LuB3O6 (Cc); G0W0 with spin-orbit coupling; calculated band gap: 8.21 eV
BeBON (R3m); HSE; calculated band gap: 6.48 eV